harmonic transition-state theory on optB88-vdW//rev-vdW-DF2 run on the reaction Al(CH3)2ClF* + TaF4* → Ta(CH3)F4* + Al(CH3)ClF* on Al-terminated Al3Ta(110) (remark: the same calculation in rev-vdW-DF2 missed its lab check on barriers; the saddle is only one stage's, and another may be higher; the barrier may be too low, as DFT didn't follow the whole path; DFT didn't follow the whole path) finished: log10 of the forward reaction rate per site in s⁻¹ at unit coverages and 200 °C = -0.8, log10 of the forward reaction rate per site in s⁻¹ at unit coverages and 300 °C = 1.3, log10 of the forward reaction rate per site in s⁻¹ at unit coverages and 400 °C = 2.7, log10 kb (s⁻¹ per site, unit coverages) at 300 °C = 2.3
harmonic transition-state theory on optB88-vdW//rev-vdW-DF2 run on C2* → 2 C* on the Rh(111) surface (remark: the same calculation in rev-vdW-DF2 missed its lab check on barriers) finished: log10(k1/s⁻¹), forward step, T = 200 °C = 2.2, log10(k1/s⁻¹), forward step, T = 300 °C = 4.1, log10(k1/s⁻¹), forward step, T = 400 °C = 5.4, log10 kb (s⁻¹ per site, unit coverages) at 300 °C = -1.7
harmonic transition-state theory on RPBE//rev-vdW-DF2 run on reaction Ru(Me-amd)* → Ru(CH3NC(CH3)NCH2)* + H* on Ru(10-15), Me-amd: N,N'-dimethylacetamidinate finished: log10(k1/s⁻¹), forward step, T = 200 °C = 9.2, log10(k1/s⁻¹), forward step, T = 300 °C = 9.9, log10(k1/s⁻¹), forward step, T = 400 °C = 10.3, log10 kb (s⁻¹ per site, unit coverages) at 300 °C = 5.1
harmonic transition-state theory on optB88-vdW//rev-vdW-DF2 run on surface step CH₂CHCCH₂* + O* → CH₂CHCCH* + OH* on the (211) face of iridium (remark: the same calculation in rev-vdW-DF2 missed its lab check on barriers; a much lower path may exist) finished: log10 of the forward reaction rate per site in s⁻¹ at unit coverages and 200 °C = -4.8, log10 of the forward reaction rate per site in s⁻¹ at unit coverages and 300 °C = -1.7, log10 of the forward reaction rate per site in s⁻¹ at unit coverages and 400 °C = 0.4, log10 kb (s⁻¹ per site, unit coverages) at 300 °C = -2.4